Mg-Pd-Ag compound MgPd₅Ag₄ (space group No. 123), (101) surface plane, 6.2 Å thick film
functional: r²SCAN+rVV10
work function: 4.45 eV

Cu-Pt-Zn compound Cu₃PtZn (space group No. 15)
functional: PBEsol
formation energy: -0.18 eV/atom

Ag-Al compound Ag₃Al₅ (space group No. 115), Pd_{Ag} (next to 4 Ag and 8 Al), 1/12 substitution
functional: mBEEF
remark: doubtful: it includes the strain energy of another functional's geometry
substitution energy: -1.61 eV

strontium metasilicate (SrSiO₃) (space group No. 33), (010) surface plane, 5.6 Å thick film
functional: HSE06
ionization energy: 6.25 eV

Mg5Rh6Sn (space group C2/m), neutral C interstitial, 36-atom cell, from the pure elements
functional: r2SCAN
formation energy: 1.77 eV

Sr₂CuGe₂O₇ (space group No. 113), (100) surface plane, 8.3 Å thick film
functional: r2SCAN
ionization energy: 4.44 eV

O3-type sodium titanium disulfide, (112̄0) surface plane, 6.9 Å thick film
functional: HSE06
ionization energy: 3.92 eV

copper mercury fluoride (CuHgF₅) (space group No. 12), Ag_{Hg}, 1/4 substitution
functional: HSE06
substitution energy: 1.07 eV

Ti-W-Ni-Cu compound TiWNiCu (space group No. 99), Zr_{Ti}, 25% Zr-doped
functional: WC
remark: doubtful
net spin moment of the cell: 0.735 μB
largest spin moment on one atom: 0.245 μB

titanium arsenide (Ti₂As) (space group No. 157), Nb_{Ti} (12-fold site), 1/18 substitution
functional: r2SCAN
lattice constant a: 6.842 Å
lattice constant c: 3.572 Å
mean distance from the doped site to its 12 nearest neighbours: 2.863 Å
change in volume per atom: 0.613 %

α-gallium mononitride
functional: r2SCAN
theoretical widest gap near the Fermi level: 2.351 eV
theoretical gap between filled and empty levels: 2.351 eV
measured: band gap = 3.39 eV (wurtzite, 298 K)

magnesium yttrium nitride (MgY₃N) (space group No. 167)
functional: PBEsol
density of states within about 0.2 eV of the Fermi level: 0.964 states/eV per atom

Mg-Sc-Pd-Ga compound MgScPd₄Ga₂ (space group No. 166)
functional: HSE03
density of states within about 0.4 eV of the Fermi level: 0.363 states/eV per atom

Hf-Zr-Fe compound Hf₅ZrFe₂ (space group No. 8)
functional: PBEsol
volume: 18.7 Å³/atom

calcium yttrium selenide (CaYSe₂) (space group No. 123), Zr_{Ca}, 1/8 substitution
functional: r2SCAN
substitution energy: 2.29 eV

Sn2Ge3SeTe4 (space group R3m), (11-20) surface, 6.4 Å film
functional: rev-vdW-DF2
ionization energy: 4.99 eV